{"formula": "Sc4NiPd2Zn", "sg": "R-3m, #166", "xc": "r2SCAN", "permittivity at 633 nm (ε1)": -2.8, "permittivity at 633 nm (ε2)": 7.6}
{"formula": "Ti2Rh3Pt3", "sg": "Pmmm, #47", "xc": "r2SCAN", "shear modulus [GPa]": 145, "Young's modulus [GPa]": 368, "Poisson ratio": 0.26, "density [g/cm³]": 14.2, "hydrostatic bulk modulus [GPa]": 260, "universal anisotropy index": 0.29}